DFT results

crystal	symmetry	system	method	remark	result
diamond cubic Si	Fd-3m	Ag on Si's site, charge -2, spin 1/2, about C1 symmetry, nucleus: Si with 4 Si at 2.34 to 2.37 Å, 5.92 Å from the atom with the most spin	DD-PBE0 on HSE06 geometries	-	spin density integrated over the atom's Voronoi cell 0.023 electrons
β-Si$_3$N$_4$	-	phosphorus dopant on a silicon site, charge -2, spin 1/2, about C1 symmetry, nucleus: Si with 4 N at 1.72 to 1.75 Å, 2.89 Å from the atom with the most spin, mean of 2 alike	r2SCAN on HSE06 geometries	this charge is never the stable one	spin density integrated over the atom's Voronoi cell 0.013 electrons
4H-SiC	P6$_3$mc	pair made of a chlorine dopant on a carbon site and interstitial hydrogen, 4H polytype, charge +1, spin 1/2, on the quasi-cubic site of C, about C1 symmetry, nucleus: Si with 4 C at 1.88 to 1.89 Å, 4.88 Å from the atom with the most spin	DD-PBE0 on HSE06 geometries	-	spin density integrated over the atom's Voronoi cell 0.009 electrons
monoclinic HfO$_2$	-	pair made of a carbon dopant on an oxygen site and the oxygen vacancy, charge -1, spin 1/2, on the O site with 4 Hf at a mean 2.20 Å and the O site with 3 Hf at a mean 2.08 Å, about C1 symmetry, nucleus: Hf with 6 O at 2.09 to 2.29 Å and 1 C at 2.17 Å, 6.12 Å from the atom with the most spin	r2SCAN on HSE06 geometries	-	spin density integrated over the atom's Voronoi cell 0.017 electrons
sinoite (Si$_2$N$_2$O)	-	iron dopant on a silicon site, charge +1, spin 3/2, about C1 symmetry, nucleus: Si with 1 O at 1.61 Å and 3 N at 1.71 to 1.76 Å, 2.99 Å from the atom with the most spin	HSE06 hybrid DFT	the ground state is unsure	spin density integrated over the atom's Voronoi cell 0.009 electrons; atomic s spin population ρ$_s$ (PAW sphere) 0.002 electrons; spin-up minus spin-down p occupation in the atom's PAW sphere 0.004 electrons; integrated d spin density inside the atomic PAW sphere 0.002 electrons
α-quartz SiO$_2$	P3$_2$21	pair made of a nitrogen dopant on an oxygen site and interstitial hydrogen, charge -1, spin 1/2, about C1 symmetry, nucleus: Si with 4 O at 1.59 to 1.62 Å, 3.85 Å from the atom with the most spin	PBEsol on HSE06 geometries	this charge is never the stable one	spin density integrated over the atom's Voronoi cell 0.014 electrons